| Compound | Symmetry | System | Functional | Remark | Magnetic moment [μB/atom] |
|---|---|---|---|---|---|
| orthorhombic CuMn3 | Pmmn | ε_[001] = -0.75%, uniaxial | DFT (r2SCAN) | doubtful | 0.8 |
| orthorhombic B4Mn | Pnnm | under biaxial strain of +3% in the (100) plane, other dimensions fixed | DFT (PBEsol) | - | 0.1 |
| cubic BCeIr3 | Pm-3m | - | DFT (LDA) | - | 0.0 |
| orthorhombic CoFe14Mn | Cmmm | ε_[100] = +0.5%, uniaxial | DFT (PBEsol) | - | 2.1 |
| MnFe2Ni8 | C2/m | +3.6% uniaxial strain along [100], other dimensions held | DFT (PBEsol) | - | 1.2 |
| tetragonal CoIrV6 | I4/mmm | - | rMS-RPBEl | - | 0.2 |
| tetragonal As2BaCo6 | P4/mmm | +2.4% equibiaxial strain in (001) | MGGAC | - | 1.2 |
| tetragonal InPt2U | I4/mmm | +3% equibiaxial strain in (001) | PBEsol+SOC | - | 0.0 |